Simulation summary

DFT (PBEsol) run on PbZnS2 (space group #166), pressure: 4 GPa finished: cell volume per atom = 19.8 Å^3/atom